Simulation summary

Calculations on PtNiLa<sub>2</sub>Ge<sub>4</sub> in C2/m, No. 12 ((2,2) superlattice) with r²SCAN yield a mean nearest-neighbour (NN) distance of nickel for a coordination number of 5 of 2.409 angstrom and a mean nearest-neighbour (NN) distance of platinum for a coordination number of 5 of 2.520 angstrom.
With r²SCAN, we obtain for SnPb<sub>3</sub>O in Pm-3m, No. 221 a mass per unit volume of 9.774 g/cm3, an average nearest-neighbor distance of 2.732 angstrom, a lattice parameter a of 5.046 angstrom and a mean nearest-neighbour (NN) distance of lead for a coordination number of 2 of 2.523 angstrom.